phonons alone in r2SCAN, at 300 K predicts that NbZn₂Al (P4/mmm) (spin-orbit: if heavy) has a phonon contribution to the electrical resistivity at 300 K at the r2SCAN level, with any spin-orbit coupling (SOC) correction included of 7.38 μΩ cm and an electronic mean free path ℓ at T = 300 K from r²SCAN, with any spin–orbit coupling correction included of 25.3 nm. the Boltzmann equation for a metal (on r2SCAN's electron-phonon coupling, with PBEsol's spin-orbit correction) predicts that CsAu₂In₃ (P-3m1) (spin-orbit: if heavy) has a phonon contribution to the electrical resistivity at 300 K at the r2SCAN level, with any spin-orbit coupling (SOC) correction included of 36.49 μΩ cm, a ρel-ph (T = 300 K, lowest-resistivity direction) of 24.38 μΩ cm, a resistivity anisotropy ρ_max/ρ_min of 232.18, an electronic mean free path ℓ at T = 300 K from r²SCAN, with any spin–orbit coupling correction included of 9.6 nm, a Drude relaxation time at 300 K (r2SCAN, with any spin-orbit correction) of 11.1 fs and an electrical resistivity of a square nanowire 8 nm wide at 300 K (r2SCAN, with any SOC correction) of 41.5 μΩ cm. the Boltzmann equation for a metal (on r2SCAN's electron-phonon coupling, with PBEsol's spin-orbit correction) gives CsIn2SbAs (Pmmn) (spin-orbit: if heavy) a phonon contribution to the electrical resistivity at 300 K at the r2SCAN level, with any spin-orbit coupling (SOC) correction included of 48.35 μΩ cm, a ρel-ph (T = 300 K, lowest-resistivity direction) of 23.31 μΩ cm, a resistivity anisotropy ρ_max/ρ_min of 168.65 and an electronic mean free path ℓ at T = 300 K from r²SCAN, with any spin–orbit coupling correction included of 8.7 nm. phonons alone in r2SCAN, at 300 K predicts that Pd₇Zn₈ (Immm) (spin-orbit: if heavy) has a phonon contribution to the electrical resistivity at 300 K at the r2SCAN level, with any spin-orbit coupling (SOC) correction included of 5.92 μΩ cm and an electronic mean free path ℓ at T = 300 K from r²SCAN, with any spin–orbit coupling correction included of 22.7 nm.